DFT results

Compound; Space group; Method; Remark; Result; experiment
Au1 Ba2 Bi1 Pd6; R-3, no. 148; DFT (r2SCAN); metallic, and in good metals electrons carry most of the heat; "B/G 4.60; speed of sound (longitudinal) 3.38 km/s; transverse acoustic velocity 1.39 km/s; average sound speed v_avg 1.57 km/s; Debye temperature 164 K; minimum lattice thermal conductivity 0.42 W/(m K)"; -
Bi3 In2 Mg2; P-1, no. 2; r2SCAN+rVV10; -; "volume-normalized absorption cross section of a small nanosphere in water (400–700 nm) 12 μm²/μm³; volume-normalized absorption cross section of a small nanosphere in water (700–1350 nm) 3.1 μm²/μm³"; -
TiPdIn; Cmcm; DFT (r2SCAN); -; bulk modulus B_0 125 GPa; -
Cs2NiU3O12; R-3m; r2SCAN+U; -; "E_above_hull 67 meV atom⁻¹; crystallographic density D_x 6.66 g/cm3"; -
Al4 V5 Zn1; P4/mmm, no. 123; DFT (r2SCAN); -; "partial DOS of V 3d states at E_F per eV and V atom 0.94; partial DOS of Zn 3d states at E_F per eV and Zn atom 0.010; partial DOS of Al 3p states at E_F per eV and Al atom 0.25"; -
F5 Pb1 Y1; C2/c, no. 15; DFT (r2SCAN); -; formation energy from the elements -3.66 eV per atom; -
Cu3 O12 Ta2 Ti2; C2/m, no. 12; DFT (r2SCAN); -; "B/G 2.03; speed of sound (longitudinal) 7.55 km/s; transverse acoustic velocity 4.11 km/s; average sound speed v_avg 4.59 km/s; Debye temperature 618 K; minimum lattice thermal conductivity 1.8 W/(m K)"; -
Cr1 Ga2 Ru4 Sc1; P4/mmm, no. 123; DFT (r2SCAN); -; "average atomic basin volume of scandium from Bader analysis 9.1 Å^3; average atomic basin volume of chromium from Bader analysis 9.7 Å^3; average atomic basin volume of ruthenium from Bader analysis 17.2 Å^3; average atomic basin volume of gallium from Bader analysis 11.9 Å^3"; -
Zr5Si3; I4/mcm; DFT (r2SCAN); -; formation energy from the elements -0.84 eV per atom; Zr5Si3 (P63/mcm): formation enthalpy -613 kJ/mol
Lu2 O5 Se2 Ti2; I4/mmm, no. 139; DFT (r2SCAN); -; "elastic stiffness constant C11 240 GPa; elastic stiffness constant C12 62.7 GPa; elastic stiffness constant C13 48.7 GPa; elastic stiffness constant C33 36.6 GPa; elastic stiffness constant C44 45.8 GPa; elastic stiffness constant C66 103 GPa"; -
C13H8N3O7Re; P-1, no. 2; r2SCAN+rVV10; -; "nearest-neighbour N–H distance 1.02 Å; nearest-neighbour O–H distance 1.03 Å; nearest-neighbour C–H distance 1.08 Å; nearest-neighbour C–O distance 1.15 Å; nearest-neighbour C–N distance 1.33 Å; shortest C–C bond length 1.37 Å"; -
Ce1 Na2 Te4 Y1; P2/m, no. 10; r2SCAN+rVV10; -; average electron effective mass 1.70 m₀; -
Au1 Ba2 In3 Sn4; P-4m2, no. 115; DFT (r2SCAN); -; "partial DOS of Ba 5d states at E_F per eV and Ba atom 0.23; partial DOS of Au 5d states at E_F per eV and Au atom 0.068; partial DOS of In 5s states at E_F per eV and In atom 0.079; partial DOS of In 5p states at E_F per eV and In atom 0.19; partial DOS of Sn 5s states at E_F per eV and Sn atom 0.059; partial DOS of Sn 5p states at E_F per eV and Sn atom 0.34"; -
Ir8 Ni1; I4/mmm, no. 139; DFT (r2SCAN); -; "elastic stiffness constant C11 649 GPa; elastic stiffness constant C12 181 GPa; elastic stiffness constant C13 245 GPa; elastic stiffness constant C33 584 GPa; elastic stiffness constant C44 236 GPa; elastic stiffness constant C66 161 GPa"; -
Co5 Li7 O12; P-1, no. 2; r2SCAN+U; -; "electron effective mass along [110] 4.9 m₀; electron effective mass along [1−10] 26 m₀"; -
Br6 Ga1 Ti1 Tl2; P-1, no. 2; r2SCAN+U+rVV10; -; net magnetization 0.00 μB per atom; -